A surface Hf atom (bonded to 4 O and 2 F, and to Cl of the adsorbate; 1.1 Å below the adsorbate-free surface's top heavy atom) beside intact adsorbed ZrCl4 on fluorinated (001) surface of monoclinic HfO<sub>2</sub> with a bridging F coverage of 7.6 nm⁻² (coverage 0.95 × 10¹⁴ cm⁻²) was studied in r²SCAN ΔSCF on r²SCAN+rVV10 geometries (remark: its lab check passed, but had no case like this; one of several forms of this termination; the surface is metastable, as it has a lower form; its calibration, in a metal, may not carry over; less sure for a transition metal in a compound), where its Hf 4f7/2 binding energy (referenced to the vacuum level of the adsorbate-free surface, calibrated to one measured line) equals 23.01 eV. Within DD-PBE0 on HSE06 geometries, zirconium on the silicon site next to zirconium on the silicon site in alpha-quartz SiO<sub>2</sub> (charge +1, spin 1/2, about C1 symmetry, nucleus: Zr with 4 O at 1.91 to 2.10 Å, part of the defect, 2.1 Å from the atom with the most spin) (remark: the sign means little, as η is near 1) is found to have a C<sub>Q</sub>(⁹¹Zr) of -25.5 MHz.